Task: estimate the RPBE//rev-vdW-DF2 result for the reaction CH3OH* → CH3* + OH* on Rh(211) precovered with 1.7 acac per nm² (1.78 nm² cell, acac: acetylacetonate).
Answer: activation barrier relative to the adsorbed reactant 1.79 eV, Ea of the reverse step, with the products adsorbed apart as the reference 2.29 eV and transition-state energy referenced to the vapor-phase reactant 1.42 eV

Task: estimate the optB88-vdW//rev-vdW-DF2 result for the reaction Ir(hfac)(CO)2* → Ir(CF3C(O)CC(CF3)O)(CO)2* + H* on Ir(211) precovered with 2.2 Si per nm² (1.82 nm² cell, hfac: hexafluoroacetylacetonate) (remark: the same calculation in rev-vdW-DF2 missed its lab check on clean surfaces' barriers).
Answer: activation barrier relative to the adsorbed reactant 0.90 eV and transition-state energy referenced to the vapor-phase reactant -2.51 eV

Task: estimate the rev-vdW-DF2 result for the reaction Ni(CH2CHCH2)(Cp)* → Ni(cyclo[CCHCHCHCH])(CH2CHCH2)* + H* on Ni/Si-terminated NiSi(111) precovered with 1.7 CH2CHCH2 per nm² (1.16 nm² surface supercell) (remark: this method missed its lab check on clean surfaces' barriers; the barrier may be far too high, as the path may not begin at the reactant's lowest pose).
Answer: activation barrier relative to the adsorbed reactant 0.95 eV and transition-state energy referenced to the vapor-phase reactant -0.91 eV

Task: estimate the r2SCAN+rVV10//rev-vdW-DF2 result for the elementary step SiH2I2* → SiHI2* + H* on the Co/Si-terminated CoSi(100) surface precovered by 1.3 iPr-amd nm⁻² (1.56 nm² cell, iPr-amd: N,N'-diisopropylacetamidinate) (remark: the same calculation in rev-vdW-DF2 missed its lab check on clean surfaces' barriers; the slab's lower magnetic state isn't used).
Answer: activation barrier relative to the adsorbed reactant 0.22 eV and transition-state energy referenced to the vapor-phase reactant -2.16 eV

Q: What does r2SCAN+rVV10//rev-vdW-DF2 give for SiHI3(ads) → SiI3(ads) + H(ads) on clean Si-terminated ZrSi2(021), axes c < a < b (remark: the same calculation in rev-vdW-DF2 missed its lab check; the path may rise further; only an estimate, as no saddle converged)?
A: The activation barrier relative to the adsorbed reactant is 0.10 eV and the transition-state energy referenced to the vapor-phase reactant is -0.61 eV.

Task: estimate the optB88-vdW//rev-vdW-DF2 result for SiFI3(ads) → SiI3(ads) + F(ads) on HfSi(210) (Si termination, b < c < a setting) (remark: the same calculation in rev-vdW-DF2 missed its lab check; an adsorbate has partly split; it probably has a faster way to split).
Answer: activation barrier relative to the adsorbed reactant 1.36 eV

Q: What does r2SCAN+rVV10//rev-vdW-DF2 give for the elementary step ZrHBr3* → ZrBr3* + H* on D0₂₃-type ZrAl3(110) with Al termination (remark: the same calculation in rev-vdW-DF2 missed its lab check)?
A: The activation barrier relative to the adsorbed reactant is 0.73 eV.

Q: What does rev-vdW-DF2 give for the reaction Rh(CH2CHCH)* → Rh* + CH2CHCH* on Al/Rh-terminated RhAl(110) precovered with 11.9 Al per nm² (1.01 nm² surface supercell) (remark: this method missed its lab check on clean surfaces' barriers; the saddle has no imaginary mode on a rigid slab; the surface itself rearranges)?
A: The activation barrier relative to the adsorbed reactant is 0.48 eV and the Ea of the reverse step, with the products adsorbed apart as the reference is 0.93 eV.

Task: estimate the RPBE//rev-vdW-DF2 result for the surface reaction MoO2Cl2* → MoO2Cl* + Cl* on silicon-terminated Mo3Si(110) precovered with 3.7 N(CH3)2/nm² (1.35 nm² surface supercell) (remark: the layer rearranges into a higher form than its reference, and a lower one may exist; the search may have missed a lower arrangement of the layer; the reactant is unbound in this method, so this means little).
Answer: activation barrier relative to the adsorbed reactant 0.60 eV

Task: estimate the optB88-vdW//rev-vdW-DF2 result for transfer of an H atom from adsorbed Mo((CH3)3CN)2(N(CH3)2)2 to the Mo(110) surface, giving Mo(CH3C(CH2)(CH3)N)((CH3)3CN)(N(CH3)2)2* + H*, with 24.0 B atoms per nm² already adsorbed (1.75 nm² surface supercell) (remark: the same calculation in rev-vdW-DF2 missed its lab check on clean surfaces' barriers; the barrier may be far too high, as the path may not begin at the reactant's lowest pose; the search may have missed a lower arrangement of the layer).
Answer: activation barrier relative to the adsorbed reactant 2.08 eV, transition-state energy referenced to the vapor-phase reactant -2.22 eV and TS energy shift, covered minus clean surface, gas-referenced 1.60 eV

Q: What does r2SCAN+rVV10//rev-vdW-DF2 give for Hf(HBr)(NH2)Br3* dissociation into Hf(NH2)Br3* and HBr* on the Hf/N-terminated HfN(100) surface (remark: the same calculation in rev-vdW-DF2 missed its lab check; freeing the products takes more than this barrier; a reactant or product has no intact minimum)?
A: The activation barrier relative to the adsorbed reactant is 0.23 eV.

Task: estimate the rev-vdW-DF2 result for cyclo[C(CH2CH3)(SiCl)CHCHCHCH]* + * → cyclo[C(CH2CH3)(Si)CHCHCHCH]* + Cl* on CoSi2(110) (Co/Si-terminated) (remark: this method missed its lab check).
Answer: activation barrier relative to the adsorbed reactant 0.48 eV

Q: What does r2SCAN+rVV10//rev-vdW-DF2 give for the reaction RuCl(CO)* → RuCl* + CO* on Al/Ru-terminated RuAl(110) (remark: the same calculation in rev-vdW-DF2 missed its lab check; the barrier may be too low, as DFT didn't follow the whole path; an earlier saddle may be higher; the slab's lower magnetic state isn't used)?
A: The activation barrier relative to the adsorbed reactant is 0.41 eV.

Task: estimate the rev-vdW-DF2 result for Al(CH3)2F(ads) → Al(CH3)2(ads) + F(ads) on Al-terminated Ni2Al3(10-11) (remark: this method missed its lab check).
Answer: activation barrier relative to the adsorbed reactant 0.51 eV and transition-state energy referenced to the vapor-phase reactant -1.20 eV

Task: estimate the rev-vdW-DF2 result for the reaction Ru(cymene)(chd)* → Ru(cyclo[CH2CHCHCHCHCH])(cymene)* + H* on Ru(0001) precovered with 7.5 O per nm² (1.59 nm² cell, chd: 1,3-cyclohexadiene, cymene: p-cymene) (remark: this method missed its lab check on clean surfaces' barriers; includes a transfer of charge that depends on the cell, and is probably overstated).
Answer: activation barrier relative to the adsorbed reactant 0.51 eV

Task: estimate the RPBE//rev-vdW-DF2 result for iodine loss from adsorbed SiICH3 (SiICH3* → SiCH3* + I*) on the Si/Ti-terminated C54-TiSi2(131) slab with bulk axes a < b < c.
Answer: activation barrier relative to the adsorbed reactant 0.07 eV

Task: estimate the RPBE//rev-vdW-DF2 result for Ni(CH2CHCH2)2* → Ni(CH2CHCH2)(CH2CHCH)* + H* on Si-terminated NiSi2(111) with 15.6 Si/nm² preadsorbed (1.15 nm² surface supercell) (remark: the surface itself rearranges; the layer rearranges into a higher form than its reference, and a lower one may exist).
Answer: activation barrier relative to the adsorbed reactant 1.35 eV, transition-state energy referenced to the vapor-phase reactant 0.81 eV and TS energy shift, covered minus clean surface, gas-referenced 0.91 eV

Task: estimate the RPBE//rev-vdW-DF2 result for the surface reaction CFCCHC(CF2)O* → CF2CCHCCF* + O* over θ-CuAl2(101) (Al/Cu termination) (remark: the surface itself rearranges).
Answer: activation barrier relative to the adsorbed reactant 0.67 eV

Q: What does rev-vdW-DF2 give for the reaction SiH3N(CH3)2* → N(CH3)2* + SiH3* on Si-terminated IrSi(011) (axes b < a < c) precovered with 19.1 Ir per nm² (1.57 nm² cell) (remark: this method missed its lab check on clean surfaces' barriers; it may split as it lands; only an estimate, as no saddle converged; a reactant or product has no intact minimum; further bonds break past the saddle)?
A: The activation barrier relative to the adsorbed reactant is 0.09 eV.

Task: estimate the optB88-vdW//rev-vdW-DF2 result for the surface reaction AlH(CH3)2(a) → AlH(CH3)(a) + CH3(a) on Al-terminated Al3Ta(110) with Br preadsorbed at 7.2 atoms nm⁻² (1.4 nm² surface supercell) (remark: the same calculation in rev-vdW-DF2 missed its lab check on clean surfaces' barriers; the surface itself rearranges; the layer rearranges into a lower form than its reference; the layer has a lower arrangement that the search missed; counts from the reactant's rearranged layer; the top may be too high, as its layer is in a higher form than the reactant's; may include a further rebuilding of the surface).
Answer: activation barrier relative to the adsorbed reactant 0.76 eV

Task: estimate the rev-vdW-DF2 result for the reaction AlI* → Al* + I* on Al/Cu-terminated η2-CuAl(001) (axes b < c < a) (remark: this method missed its lab check).
Answer: activation barrier relative to the adsorbed reactant 0.15 eV and transition-state energy referenced to the vapor-phase reactant -1.96 eV

Task: estimate the rev-vdW-DF2 result for the bond-breaking step that turns adsorbed CH3CHC into adsorbed CH2CHC plus hydrogen adatom on Si/Ti-terminated Ti5Si3(0001) (remark: this method missed its lab check; the program warned about an electronic state; the barrier may be too low, as DFT didn't follow the whole path).
Answer: activation barrier relative to the adsorbed reactant 0.66 eV

Task: estimate the RPBE//rev-vdW-DF2 result for Si3H8* → SiH3SiHSiH3* + H* on Si-terminated PtSi(011) (b < a < c) with 5.1 F nm⁻² preadsorbed (1.58 nm² surface supercell) (remark: it may split as it lands; the reactant is unbound in this method, so this means little).
Answer: activation barrier relative to the adsorbed reactant 0.64 eV

Q: What does rev-vdW-DF2 give for the reaction CH3NH* → CH3* + NH* on Al-terminated NiAl(100) (remark: this method missed its lab check)?
A: The activation barrier relative to the adsorbed reactant is 2.15 eV.